Computed values

AgNa3Cl3Br (Pm-3m) was studied in GGA-PBEsol (remark: doubtful), where its hole mass (harmonic mean over directions) equals 0.764 m_e.
Within r²SCAN, Na3K3O2S (Cm) (remark: doubtful) is found to have a hole mass (harmonic mean over directions) of 7.088 m_e.